| Crystal | Symmetry | System | Method | Result |
|---|---|---|---|---|
| tetragonal ordered YMg$_{0.2}$Zn$_{0.8}$ | P4/mmm, no. 123 | (001) face, top layer Mg, then Y and, on the other side, top layer Y, then Zn | r²SCAN | mean surface excess energy per unit area 0.96 J m⁻²; directionally averaged mean tensile surface stress f 1.3 N/m |
| hexagonal Rh$_6$Sn$_5$B$_2$ | P-62m, no. 189 | (0001) face, top layer half a plane of Sn$_2$B, then 3 Rh | r²SCAN | work function φ 4.5 eV |